Simulation summary

1. cubic Y2O3, silicon-for-yttrium substitution next to a zirconium-for-yttrium substitution (SiY–ZrY), charge-state-specific ground-state geometry: DFT-HSE06 (remark: the pair may not be bound; not checked against measurements) relaxation volume in charge state +2 with the Fermi level at the valence band maximum -18.4 Å^3, Ω_rel for q = +2 with E_F at the conduction-band minimum -9.1 Å^3, min. slope of formation energy vs. (001) biaxial tensile strain across orientational variants of the defect, q = +2, E_F = VBM 126 meV/%, upper bound over defect orientations of the formation energy change per unit tensile biaxial strain in the (001) plane, charge +2, Fermi level at VBM 200 meV/%, dE_f/dε for uniaxial stress ∥ [110] (ε > 0 in tension, q = +2, E_F = E_VBM, min. over orientations) 21 meV/%, max ∂E_form/∂ε for [110] uniaxial stress, tension positive, maximum taken over orientations, charge state q = +2, ε_F = VBM 96 meV/%
2. 4H-SiC (space group P63mc), Al on Si's site next to a vacancy of C, in its lowest form at each charge: DFT-HSE06 (remark: not checked against measurements) relaxation volume in charge state 0 1.4 Å^3, rate of change of formation energy with (001) in-plane biaxial tensile strain at charge 0 62 meV/%, strain derivative of the defect formation energy for uniaxial stress along [100] (tensile strain positive), charge state 0, minimum over defect orientations 15 meV/%, highest slope of formation energy vs. tensile strain among defect orientations, uniaxial stress along [100], charge 0 44 meV/%
3. θ-Al2O3 (space group C2/m), interstitial chromium atom (Cr(i)), in the most stable geometry along its diffusion pathway: DFT-PBEsol (remark: a rival form or path lies close; not checked against measurements) relaxation volume in charge state 0 17.0 Å^3
4. baddeleyite-type HfO2, titanium-for-hafnium substitution next to an yttrium-for-hafnium substitution (TiHf–YHf), charge-state-specific ground-state geometry: DD-r²SCAN (remark: the pair may not be bound; not checked against measurements) relaxation volume in charge state -2 with the Fermi level at the valence band maximum 7.9 Å^3, Ω_rel for q = -2 with E_F at the conduction-band minimum 5.4 Å^3
5. c-Si, substitutional bismuth dopant next to a substitutional carbon dopant (BiSi–CSi), charge-state-specific ground-state geometry: DFT-HSE06 relaxation volume in charge state 0 -6.6 Å^3, rate of change of formation energy with (001) in-plane biaxial tensile strain at charge 0 51 meV/%, strain derivative of the defect formation energy for uniaxial stress along [110] (tensile strain positive), charge state 0, minimum over defect orientations -18 meV/%, highest slope of formation energy vs. tensile strain among defect orientations, uniaxial stress along [110], charge 0 65 meV/%
6. zincblende GaP, tin-for-phosphorus substitution (SnP), charge-state-specific ground-state geometry: DFT-r2SCAN (remark: the spin is unsure; not checked against measurements) relaxation volume in charge state +1 with the Fermi level at the valence band maximum 16.4 Å^3, Ω_rel for q = +1 with E_F at the conduction-band minimum 13.3 Å^3, strain derivative of the defect formation energy, dE_f/dε, for biaxial tension in the (001) plane, q = +1, E_F at the VBM -103 meV/%, dE_f/dε for uniaxial stress ∥ [110] (ε > 0 in tension, q = +1, E_F = E_VBM, min. over orientations) -74 meV/%, max ∂E_form/∂ε for [110] uniaxial stress, tension positive, maximum taken over orientations, charge state q = +1, ε_F = VBM -28 meV/%
7. β-Ga2O3 (space group C2/m), Ca on Ga's site next to Mg on Ga's site, in its lowest form at each charge: DD-r²SCAN (remark: the pair may not be bound; not checked against measurements) relaxation volume in charge state -2 with the Fermi level at the valence band maximum 16.3 Å^3, Ω_rel for q = -2 with E_F at the conduction-band minimum 1.9 Å^3, strain derivative of the defect formation energy, dE_f/dε, for biaxial tension in the (001) plane, q = -2, E_F at the VBM -334 meV/%, rate of change of formation energy with axial tensile strain, stress applied along [100] only, charge -2, electron chemical potential at the valence band maximum -72 meV/%
8. zincblende InP, selenium-for-phosphorus substitution next to an indium vacancy (SeP–VIn), charge-state-specific ground-state geometry: DD-r²SCAN relaxation volume in charge state -2 with the Fermi level at the valence band maximum -14.9 Å^3, Ω_rel for q = -2 with E_F at the conduction-band minimum -43.0 Å^3, strain derivative of the defect formation energy, dE_f/dε, for biaxial tension in the (001) plane, q = -2, E_F at the VBM 60 meV/%, rate of change of formation energy with axial tensile strain, stress applied along [110] only, charge -2, electron chemical potential at the valence band maximum 30 meV/%